Computed values

[r2SCAN meta-GGA] low-density a-InGaZnO₄ (ρ = 5.53 g/cm³), In atom (bonded to 4 O; to 5 O without the defect; 2.42 Å from the defect) at an O vacancy (charge +2; the missing O was bonded to 1 In, 2 Ga and 1 Zn; nearest metals In at 2.4 Å, Ga at 2.5 Å, Zn at 2.5 Å, Ga at 2.7 Å and Ga at 3.3 Å) (remark: not checked against measurements; a learned potential made the glass; without the cell's charged background, about 0.2 eV higher per unit of positive charge; with the core hole its sign may differ): In 1s binding energy shift in the initial-state approximation, relative to the In mean in the pristine film = 0.37 eV, In 1s BE shift (initial state only, same atom, defective minus pristine) = 0.50 eV